Within r2SCAN+rVV10, I4/mcm CuAl2(110) on P63/mmc Pm(0001) is found to have a work of interfacial separation of 2.63 J/m2, a minimum interfacial distance of 2.94 Å and a contact potential V_c of 1.15 eV.

Sn(100)/Ti₂GaN(0001), fit 4 was studied in r2SCAN+rVV10, where its work of interfacial separation equals 3.33 J/m2, its minimum interfacial distance equals 2.77 Å and its contact potential V_c equals -0.759 eV.

YF₃(010)/Si(110), fit 2 was studied in r2SCAN+rVV10, where its work of interfacial separation equals 0.544 J/m2, its minimum interfacial distance equals 1.71 Å and its interface dipole potential equals -1.21 eV.

Within r2SCAN+rVV10, BaAgSb(101̄2)/Ba₃P₁₄(101̄) is found to have a work of interfacial separation of 0.494 J/m2, a minimum interfacial distance of 2.45 Å and an interface dipole potential of 0.0194 eV.

Within r2SCAN+rVV10, PtP₂(100)/LiF(100) is found to have a work of interfacial separation of 0.292 J/m2, a minimum interfacial distance of 2.92 Å and an interface dipole potential of 0.436 eV.

Nb₃Al₂C(100)/Xe(100) was studied in r2SCAN+rVV10 (remark: this method failed a lab check: work of separation), where its work of interfacial separation equals 0.251 J/m2.

Within r2SCAN+rVV10, Zr₂Si(001)/YPtSb(100) (remark: this method failed a lab check: work of separation) is found to have a work of interfacial separation of 2.52 J/m2.

Within r2SCAN+rVV10, RuAl₂(001)/HfS₂(0001) is found to have a work of interfacial separation of 0.774 J/m2, a minimum interfacial distance of 2.45 Å and an interface dipole potential of -0.785 eV.

TmTl(110)/ZnTe(110) was studied in r2SCAN+rVV10 (remark: this method failed a lab check: work of separation), where its work of interfacial separation equals 1.00 J/m2.

KAuO₂(001)/hexagonal MoTe₂(0001), fit 2 was studied in r2SCAN+rVV10, where its work of interfacial separation equals 0.252 J/m2, its minimum interfacial distance equals 3.59 Å and its interface dipole potential equals -2.32 eV.

Al(110)/ThTe(110) was studied in r2SCAN+rVV10, where its work of interfacial separation equals 1.58 J/m2, its minimum interfacial distance equals 2.95 Å and its contact potential V_c equals 1.68 eV.

Within r2SCAN+rVV10, In(101)/SiTe₂(101̄0), fit 4 is found to have a work of interfacial separation of 0.663 J/m2, a minimum interfacial distance of 2.62 Å and a contact potential V_c of -1.28 eV.

Within r2SCAN+rVV10, V(110)/As₂Te₃(001) (remark: this method failed a lab check: work of separation) is found to have a work of interfacial separation of 3.00 J/m2.

Within r2SCAN+rVV10, F-43m ZnSe(110) on I4/mmm Ba2ZnN2(001) is found to have a work of interfacial separation of 0.374 J/m2, a minimum interfacial distance of 3.47 Å and an interface dipole potential of 2.15 eV.

Within r2SCAN+rVV10, Au(110)/InGaP₂(100) [zincblende (110)] (remark: this method failed a lab check: work of separation) is found to have a work of interfacial separation of 1.63 J/m2.

CaCd₂P₂(0001)/SrMg₂N₂(0001) was studied in r2SCAN+rVV10, where its work of interfacial separation equals 0.808 J/m2, its minimum interfacial distance equals 2.45 Å and its interface dipole potential equals 0.988 eV.

Cmcm TaB(010) on P-3m1 Ge2Sb2Te5(0001) was studied in r2SCAN+rVV10 (remark: this method failed a lab check: work of separation), where its work of interfacial separation equals 2.90 J/m2.

Within r2SCAN+rVV10, P-1 Bi4O7(010) on Pmn21 AgCd2GaS4(010) is found to have a work of interfacial separation of 0.742 J/m2, a minimum interfacial distance of 2.24 Å and an interface dipole potential of -2.16 eV.

Ba₂SnO₄(001)/GaP(110) was studied in r2SCAN+rVV10, where its work of interfacial separation equals 0.511 J/m2, its minimum interfacial distance equals 1.80 Å and its interface dipole potential equals -2.22 eV.

Within r2SCAN+rVV10, Tl(101̄0)/Sr₃Ti₂O₇(001) (remark: this method failed a lab check: work of separation) is found to have a work of interfacial separation of 0.526 J/m2.

Within r2SCAN+rVV10, F-43m ErAuSn(110) on P-4m2 AlInP2(112) [zincblende (110)] is found to have a work of interfacial separation of 1.55 J/m2, a minimum interfacial distance of 2.56 Å and an interface dipole potential of -0.507 eV.

LaAsTe(001)/YOF(0001) was studied in r2SCAN+rVV10, where its work of interfacial separation equals 0.536 J/m2, its minimum interfacial distance equals 2.38 Å and its interface dipole potential equals 0.961 eV.

I4/mmm Cs2HgO2(101) on Fm-3m Mg2Ge(111), fit 2 was studied in r2SCAN+rVV10, where its work of interfacial separation equals 0.799 J/m2, its minimum interfacial distance equals 1.96 Å and its interface dipole potential equals -2.45 eV.

HfSe₂(0001)/ZnO(0001)A was studied in r2SCAN+rVV10, where its work of interfacial separation equals 1.08 J/m2, its minimum interfacial distance equals 1.83 Å and its interface dipole potential equals 0.565 eV.